Calculated properties

[r2SCAN] amorphous InGaZnO4 of low density (5.24 g/cm³), O atom (bonded to 1 Ga and 2 Zn; 3.37 Å from the defect) at interstitial H (charge -1; as a hydroxyl; nearest metals Ga at 2.5 Å, Ga at 2.7 Å, In at 2.7 Å, Ga at 3.3 Å and Zn at 3.3 Å) (remark: not checked against measurements; a learned potential made the glass; metals trap two of the electrons, and in HSE06 such forms are almost never as stable as charge +1; includes a lasting rearrangement of the glass; without the cell's charged background, about 0.2 eV higher per unit of positive charge; with the core hole its sign may differ): initial-state O 1s core-level shift (CLS) from the mean O binding energy in the defect-free film = -0.07 eV, ΔEB(O 1s, initial state) with respect to the same site in the defect-free cell = -0.11 eV